Computed values

- low-density amorphous InGaZnO4 (5.53 g/cm³), O atom (bonded to 2 In, 1 Ga and 1 Zn; 2.46 Å from the defect) at an O vacancy holding two H (charge 0; as two H on metals; the missing O was bonded to 4 In; nearest metals In at 2.1 Å, In at 2.3 Å, In at 2.3 Å, In at 2.5 Å and Zn at 3.5 Å): r²SCAN (remark: not checked against measurements; a learned potential made the glass; the structure isn't a minimum in HSE06; with the core hole its sign may differ) initial-state O 1s binding-energy shift (relative to its element's mean in the defect-free film) 0.28 eV, initial-state O 1s binding-energy shift (relative to the same atom without the defect) -0.22 eV